Computed values

| Formula | Space group | Case | Functional | Remark | Lattice relaxation energy in charge state +6, starting from the relaxed structure of charge state +5 [eV] | Lattice relaxation energy in charge state +5, starting from the relaxed structure of charge state +6 [eV] |
|---|---|---|---|---|---|---|
| monoclinic HfO2 | P21/c | sulfur-on-oxygen substitution (S_O), O site, CN = 3 (Hf), d_avg = 2.08 Å, M = 0 μB (q = +6), 1 μB (q = +5), metastable at q = +6 | DD-r2SCAN | it has rearranged away from the named sites; the same atoms are lower as another defect; one charge is never the lowest (negative U); an unsure charge correction; such values missed their lab check | 2.30 | 2.80 |